{"formula": "Mo2La2O9", "sg": "#1", "xc": "HSE", "calculated minimum vertical gap between the valence and conduction bands [eV]": 4.15, "calculated electronic band gap Eg with SOC included [eV]": 4.14}
{"formula": "Mg2GeTe4", "sg": "#227", "xc": "r2SCAN+rVV10", "density [g/cm³]": 5.06, "E_compound − E_competing phases [meV atom⁻¹]": 131, "E_coh per atom [eV per atom]": 3.02, "N(EF) [per eV per atom]": 0.30}
{"formula": "Co2NiTlS6", "sg": "#162", "case": "(0001) slab, slab: large", "xc": "the study of adsorption in BEEF-vdW (on RPBE's structures)", "standard deviation of the hydrogen adsorption energy over the BEEF-vdW ensemble [eV]": 0.09, "standard deviation σ_BEEF of the binding energy of adsorbed CO [eV]": 0.11, "BEEF-vdW ensemble uncertainty in the adsorption energy difference between H and CO [eV]": 0.13}
{"formula": "trirutile VTa2O6", "case": "(110) slab, slab: large", "xc": "the study of adsorption in HSE06 (starting from r2SCAN+rVV10's structures)", "HSE06 ΔE_ads(H) [eV]": -0.09}
{"formula": "WSi2N4", "sg": "#160", "xc": "r²SCAN", "heat of formation [eV per atom]": -1.1}
{"formula": "Mo2Sb2O11", "sg": "#155", "xc": "r2SCAN+rVV10", "B0 [GPa]": 38}
{"formula": "Al2Ca4Si2O11", "sg": "#5", "case": "(100) slab", "xc": "r²SCAN", "surface energy per unit area [J m⁻²]": 1.4}
{"formula": "Be2MgS3", "sg": "#9", "xc": "r²SCAN", "shear modulus [GPa]": 43, "Young's modulus of elasticity [GPa]": 110}
{"formula": "Be3Y2N4", "sg": "#69", "xc": "r²SCAN", "heat of formation [eV per atom]": -1.3}
{"formula": "LiY9W4O24", "sg": "P-1", "case": "(001) surface", "xc": "r²SCAN", "surface energy per unit area [J m⁻²]": 1.2}
{"formula": "Co2Pd2Pt", "sg": "P4/mmm", "xc": "r²SCAN", "largest atom-resolved magnetic moment [μB]": 2.25, "net magnetization [T]": 0.89, "abs(P(EF)) [%]": 58, "energetic preference for ferromagnetism over the lowest-lying alternative ordering [meV per magnetic atom]": 22}
{"formula": "TaLi11RbSb3S16", "sg": "#4", "xc": "r2SCAN+rVV10", "average volume per atom [Å^3/atom]": 23}
{"formula": "Al2FeRe2Ti", "sg": "#12", "case": "(11-2) slab", "xc": "r²SCAN", "surface energy per unit area [J m⁻²]": 2.2}
{"formula": "Ti3O4", "sg": "Pmmm", "xc": "r2SCAN+U", "largest atom-resolved magnetic moment [μB]": 0.85, "net magnetization [T]": 0.00}
{"formula": "Ru3Pb3O10", "sg": "#164", "xc": "r²SCAN", "shear modulus [GPa]": 86, "Young's modulus of elasticity [GPa]": 216}
{"formula": "alpha-quartz GeO2", "sg": "#154", "case": "ion: H, by: interstitial, directions: 1", "xc": "a learned potential (on structures that it relaxed and DFT didn't)", "hydrogen interstitial migration energy along the most favorable pathway (machine-learning potential) [eV]": 0.36}